DFT results

otherwise H-terminated Si(111), band of the symmetric Si-H stretch of SiH3 bonded to Si (one mode per cell) at the reacting site after the step SiH4(g) → SiH3* + H* (at two neighbouring top atoms (bare Si and bare Si)), 1.2 nm² surface cell by DFT (PBEsol) (remark: not checked against measurements; the product may have lower forms; rough, from few k-points) -> infrared band strength per cell, summed over the two in-plane axes 0.4 km/mol
amorphous SiO₂ surface with an OH density of 4.1 nm⁻², reaction [C4H12NSi]* + Ru(acac)2(CO)2 → [C4H12NSi]Ru(acac)2(CO)* + CO (Ru(acac)2(CO)2 = bis(acetylacetonato)dicarbonylruthenium) at a full inhibitor layer of bis(dimethylamino)dimethylsilane (bound by SiMe2(NMe2)2 + H* → SiC4H12N* + C2H7N; 2.1 per nm²), less one molecule per cell,, surface cell area 1.45 nm² by optB88-vdW//r2SCAN+rVV10 (remark: not checked against measurements; one patch of a glass that a learned potential made; the reference layer relaxed to a lower form; the slab has a lower form) -> saddle-point energy relative to the isolated reactants 0.91 eV, activation energy Ea referenced to the adsorbed state 2.45 eV, ΔEr for forming the adsorbed products from the non-interacting reactants 0.09 eV, reaction energy between isolated reactants and isolated products 0.10 eV
SiF₃CH₃* → CH₃* + SiF₃* over the Si-terminated (011) facet of RhSi (MnP-type structure, b < a < c) by rev-vdW-DF2 (remark: not checked against measurements) -> ΔE_rxn (species adsorbed separately) -0.80 eV
gas-phase dissociation GeMeEt⁻ → GeEt + CH3⁻ by ωB97M-V//ωB97X-D3(BJ) (remark: not checked against measurements) -> dissociation energy at 0 K 3.20 eV
Al3Sc [Pm-3m], interstitial B, under 1 bar each of B2H6 and H2, if no compound forms by r2SCAN+rVV10 on rescaled r2SCAN geometries (remark: not checked against measurements; beyond the dilute limit, so only a formal value) -> common logarithm of the equilibrium B-to-host atom ratio in solid solution at 800 °C -1.6
Si₂H₆ on clean anatase TiO₂(101), coverage 0.86 per nm², reacted: split into SiH2 (on O) and SiH4 (unbound), 1 Si-H and 1 Si-Si bonds opened and 1 Si-H bond formed by RPBE-D3//r2SCAN+rVV10 (remark: not checked against measurements; electrons probably enter the slab's conduction band, so it's sensitive to the cell and method; other products may be lower) -> E_ads for reactive adsorption from the gas phase (negative if exothermic) -1.47 eV
reaction Ru(Me-amd)2(CO)2(g) + 6 Al(C2H5)3(g) → RuAl6(s) + 2 CH3CHNCH3(g) + 13 C2H4(g) + 6 C2H6(g) + 2 CO(g) + 2 NH3(g), Me-amd: N,N'-dimethylacetamidinate by CCSD(T) with measured sublimation enthalpies and rev-vdW-DF2's formation energy of the solid -> reaction enthalpy at 298 K 3.56 eV
platinum [Fm3̄m], P_Pt at the (111) intrinsic stacking fault by RPBE on r2SCAN geometries (remark: not checked against measurements; a lower structure may be missing; may be too low, as whole planes slid) -> segregation energy at the site closest to the fault plane (negative = bound) -0.740 eV